Simulation summary

* OH-terminated α-cristobalite SiO₂(101), 4.9 single SiOH/nm², reaction O-MoCl2(OH)2* + H2O → O-MoCl(OH)3* + HCl (co-reactant's ligand exchange; following O-H* + MoCl5 → O-MoCl4* + HCl and then O-MoCl4* + H2O → O-MoCl3(OH)* + HCl and then O-MoCl3(OH)* + H2O → O-MoCl2(OH)2* + HCl; the grafted Mo is bonded to one O of the surface), 1.63 nm² surface cell: transition-state theory on HSE06-D3(BJ)//r²SCAN+rVV10 (remark: r2SCAN+rVV10 missed its lab check on barriers; a lower path may exist; other bonds change too; the products lie above the transition state) log10[k(300 °C)/s⁻¹], starting from the adsorbed state 7.2, log10[k(400 °C)/s⁻¹], starting from the adsorbed state 8.0